{"formula": "monoclinic TiW2TaC4", "sg": "P2/m, no. 10", "xc": "PET-OMat-S (machine-learned potential)", "remark": "without LO-TO splitting", "top zone-centre optical mode [cm^-1]": 705}
{"formula": "tetragonal Ba2GaNbO6", "sg": "P4/mmm, no. 123", "case": "uniaxial [100] strain of -2.4%, laterally clamped", "xc": "DD-RSH-CAM", "calculated smallest valence-to-conduction band gap at the same k-point [eV]": 3.462}